Computed values

crystal, symmetry, case, functional, remark, result
Cl-covered Ge(111), -, "reaction SiH3(g) + Cl* → SiH3Cl(g) (abstraction by a radical) at a surface Ge atom, 1.25 nm² cell", RPBE//r2SCAN+rVV10, r2SCAN+rVV10 missed its lab check on barriers, barrier height referenced to the adsorbed state 0.08 eV; relative energy of the transition state (zero = separated reactants) 0.15 eV
O interstitial in amorphous In-Ga-Zn-O (In:Ga:Zn = 2:1:3), -, "charge -2, as an oxide ion, with O bonded to Ga at 1.83 Å, Zn at 1.91 Å, Zn at 2.05 Å", DFT (r2SCAN), a learned potential made the glass, highest harmonic vibrational frequency of the defect atoms (host fixed) 649 cm^-1; atoms-in-molecules (AIM) charge on that oxygen atom -1.30 e
"bare Cu(111) surface versus a methylated amorphous SiO2 surface used to model SiOCH, with 2.8 Si-CH3 and 1.4 OH per nm²", -, "initial uptake of RuO4 after the inhibitor butanethiol (100 Pa; a full layer wherever it stays), precursor pressure of 10 Pa", transition-state theory on optB88-vdW//r2SCAN+rVV10 (no better than guessing on published processes), "r2SCAN+rVV10 missed its lab check on sticking probabilities; first steps on ideal surfaces, not a film's selectivity; one patch of a glass that a learned potential made; the slab may have a lower form; this approach missed its lab check on selectivity; uptake on Cu(111) is rough; uptake on SiOCH may be too low", log10 of the ratio of the uptake rate on Cu(111) to that on SiOCH at 150 °C 3.9; log10 of the ratio of the uptake rate on Cu(111) to that on SiOCH at 250 °C 3.2
a-InGaZnO (In:Ga:Zn = 4:2:3), -, "O atom (bonded to 2 In and 1 Zn; 3.53 Å from the defect) at an O vacancy (charge +2; the missing O was bonded to 2 In and 1 Zn; nearest metals Zn at 2.0 Å, In at 2.4 Å, In at 2.6 Å, In at 3.1 Å and Zn at 3.1 Å)", LAK on r2SCAN geometries, such values missed their lab check; a learned potential made the glass, C_Q(¹⁷O) 4.11 MHz
monoclinic indium gallium zinc oxide (InGaZnO4), "P2/m, monoclinic", "oxygen vacancy (V_{O}), ordered cation arrangement, at the O site with 3 In and 1 Zn nearest neighbours, mean distance 2.12 Å, net magnetization 1 μB in charge state +1 and 0 μB in charge state 0, metastable structure in charge state 0", DD-r2SCAN, "one charge is never the lowest (negative U); one vibration describes it poorly; from an extrapolated curve; such barriers missed their lab check, and real ones can be far lower", "E_b,n (classical, CC diagram, q = +1 before capture) 0.00 eV"
substitutional aluminum on the indium site with additional hydrogen in the vicinity of the amorphous Al2O3/bixbyite In2O3(001) interface, -, "in bixbyite In2O3, 6.6 Å from interface 1", HISS, one site in one model; its depth differs with its charge; not checked against measurements, "hydrogen binding energy (positive when bound, relative to the free atom) for a charge-conserving reaction at q = +2 3.43 eV; binding energy with respect to free atomic hydrogen (positive if bound) for E_F at the valence band edge of bixbyite-type In2O3 5.40 eV"
cyclo[CH2CH2CH2CH2CH2CH2CH2CH]* + * → cyclo[CH2CH2CH2CH2CH2CH2CHCH]* + H* over Rh(111), -, -, rev-vdW-DF2, not checked against measurements, "reaction energy relative to isolated adsorbed species, without coadsorbate interactions -0.57 eV"
clean Si(001)-2×1 having a lone carbon atom in the subsurface position just under the site, -, "reaction Si2H6(g) → Si2H5* + H* (dissociative adsorption) at the two atoms of one dimer (bare Si and bare Si), lateral cell area of 2.36 nm²", r2SCAN+rVV10, not checked against measurements, reactant adsorption energy (negative if bound) -0.59 eV; reaction energy from separated reactants to product -2.51 eV
(0001) graphite surface, -, "one impact of a neutral 5 eV Ar atom, at peak projectile force in an impact at 45° to the surface normal on a slab at 0 K, incoming line at perpendicular distances of 1.90 and 1.47 Å from two uppermost C atoms", r2SCAN+rVV10 on r2SCAN geometries, "not checked against measurements; one trajectory, not a mean", potential energy V (zero for the slab at rest with the projectile far away) 1.64 eV
Li4Sr3Sb4, Immm, "r2SCAN structure, axes a < b < c", DFT (PBEsol), "without dispersion, so weakly bound layers or chains may lie too far apart", "ρλ along the a axis at constant λ 88.3 ×10⁻¹⁶ Ω m²; ρλ along the b axis at constant λ 50.2 ×10⁻¹⁶ Ω m²; ρλ along the c axis at constant λ 345 ×10⁻¹⁶ Ω m²; ρλ (constant λ, from direction-averaged σ) 87.9 ×10⁻¹⁶ Ω m²"
a-HfO2 (6.7 OH/nm²), -, "reaction O-[C3H9Si]* + Hf(NMe2)4 → O-Hf(NMe2)3* + [C3H9Si]NMe2 (Hf(NMe2)4 = tetrakis(dimethylamido)hafnium) at a full inhibitor layer of hexamethyldisilazane (bound by SiMe3(NHSiMe3) + H* → SiC3H9* + SiC3H11N; 2.5 per nm²), 1.19 nm² supercell, gas pressure 10 Pa", transition-state theory on rev-vdW-DF2//r2SCAN+rVV10, not checked against measurements; an unconfirmed saddle; one patch of a glass that a learned potential made; other bonds change too; with estimated vibrations, "base-10 logarithm of the per-site net rate in s⁻¹ at 150 °C, assuming no competing reactions -22.8; base-10 logarithm of the per-site net rate in s⁻¹ at 250 °C, assuming no competing reactions -20.0; base-10 logarithm of the per-site net rate in s⁻¹ at 350 °C, assuming no competing reactions -18.1"
gaseous CH2CNH, -, partial pressure 10 Pa in 100 Pa of N2, unimolecular rate theory on CCSD(T)//PBE0-D3(BJ), the same calculation in ωB97M-V missed its lab check on main-group rates; faster routes may be missing, "log₁₀ k_uni,tot (s⁻¹), upper bound for one-step decomposition at T = 100 °C -25.5; log₁₀ k_uni,tot (s⁻¹), upper bound for one-step decomposition at T = 200 °C -17.3; log₁₀ k_uni,tot (s⁻¹), upper bound for one-step decomposition at T = 300 °C -11.9; log₁₀ k_uni,tot (s⁻¹), upper bound for one-step decomposition at T = 400 °C -8.3; T(k_tot,upper = 0.01 s⁻¹) for one-step unimolecular decomposition 695 °C"
gaseous Co(acac)3, -, acac: acetylacetonato, PBE0-D3(BJ), -, central-atom-to-ligand Co-O distance 1.875 Å; IAO atomic charge at the Co center 1.35 e; atoms-in-molecules (AIM) charge of the central Co atom 1.58 e
N vacancy in the interfacial region of pseudomorphic Al0.25Ga0.75N on GaN(0001), -, "1.0 Å into the Al0.25Ga0.75N from interface 1, the Ga face, (0001), of GaN against Al0.25Ga0.75N, total charge +2, reaction: H in the N vacancy → the vacancy + H on a nearby anion", HISS, one path at one site in one model; not checked against measurements, energy barrier from the initial state to the transition state 2.64 eV
NbSi2, P6222, "randomly placed Nb atoms on Si sites, 12.2 per 100 lattice sites, or 18% of the Si sites", DFT (PBEsol), -, typical Nb–Nb nearest-neighbor distance 2.76 Å; typical d_NN(Nb→Si) 2.62 Å; typical Si–Si nearest-neighbor distance 2.59 Å
pair of neutral Ge and Ag atoms in vacuum, -, "lowest electronic state found, relative to the separated-atom limit", scalar-relativistic r2SCAN, not checked against measurements, energy relative to the separated atoms at R = 0.7 Å 696.2 eV; energy relative to the separated atoms at R = 0.8 Å 428.7 eV; energy relative to the separated atoms at R = 0.9 Å 270.1 eV; energy relative to the separated atoms at R = 1 Å 169.2 eV; energy relative to the separated atoms at R = 1.1 Å 104.3 eV; energy relative to the separated atoms at R = 1.2 Å 64.43 eV
"hydroxylated monoclinic ZrO2(-111), with 4.5 bridging OH per nm²", -, "H2O adsorbed on a full inhibitor layer of butanethiol (bound by BuSH + OH* → C4H9S* + H2O; 3.0 per nm²), 1.33 nm² cell, gas at 10 Pa", transition-state theory on HSE06-D3(BJ)//r2SCAN+rVV10, r2SCAN+rVV10 missed its lab check on layers' densities and losses, "log10(equilibrium coverage) of the molecularly adsorbed species at 250 °C, as a fraction of sites and with reactions neglected -4.1"
gas-phase dissociation TiCpH2 → TiH2 + Cp, -, -, ωB97M-V//ωB97X-D3(BJ), "not checked against measurements; unsure, as CCSD(T) disagrees", ΔE_diss(0 K) 4.04 eV
the reactant complex of the gas-phase oxidative addition Rh(acac)(CO) + H2O → RhH(acac)(OH)(CO), -, singlet; acac: acetylacetonate, ωB97M-V//ωB97X-D3(BJ), not checked against measurements, relative enthalpy at 298 K (vs. separated reactants) -99.7 kJ mol⁻¹
the Σ19 (331)[1-10] symmetric tilt grain boundary in rock-salt MgO, -, -, DFT (r2SCAN), -, d_min(Mg-Mg) 2.77 Å; shortest Mg···O contact 1.96 Å; d_min(O-O) 2.61 Å
atomic N adsorbed on the clean AlN(10-10) surface, -, θ = 1.08 nm⁻², rev-vdW-DF2//r2SCAN+rVV10, not checked against measurements, adsorption energy E_ads (negative = exothermic) -2.81 eV; E(adsorbate/surface) − E(surface) − ½E(N2) 2.35 eV
the gas-phase reaction SiCl2(NMe3) → SiCl2 + NMe3, -, -, r2SCAN-D4//PBE0-D3(BJ), not checked against measurements, bond-breaking enthalpy at 298 K 116.0 kJ mol⁻¹
clean (0001) facet of Ru, -, "MoO2Cl2 adsorbed on a full inhibitor layer of acetic acid (bound by AcOH → C2H3O2* + ½ H2; 7.6 per nm²), slab cell with a surface area of 1.57 nm²", r2SCAN+rVV10, "the adsorbed precursor is ionized, so this holds only at about one per cell", "shortest O–H distance between the molecule and an inhibitor (O in the molecule, H in the inhibitor) 2.48 Å; precursor Mo height above the top non-hydrogen atom of the undisturbed layer 3.3 Å; Q_Bader(adsorbate) -0.44 e"
gaseous InH2(OH), -, name: dihydrido(hydroxo)indium, binary-encounter-Bethe (BEB) theory on Hartree-Fock orbitals with an ωB97M-V threshold, not checked against measurements, total electron ionization cross section at 12 eV 0.162 Å²; total electron ionization cross section at 15 eV 0.887 Å²; total electron ionization cross section at 20 eV 2.27 Å²; total electron ionization cross section at 30 eV 4.13 Å²; total electron ionization cross section at 50 eV 5.93 Å²; total electron ionization cross section at 70 eV 6.46 Å²